Computed values

Within MACE-MPA-0 (machine-learned potential), Nb₂PbO₆ (C2/m, No. 12) (-3% equibiaxial strain in (001)) (remark: without LO-TO splitting) is found to have a highest optical phonon frequency at Γ of 796 1/cm.

Cu₂SiTe₃ (Cmc2₁, No. 36) was studied in r²SCAN (remark: without LO-TO splitting), where its highest optical phonon frequency at Γ equals 355 1/cm.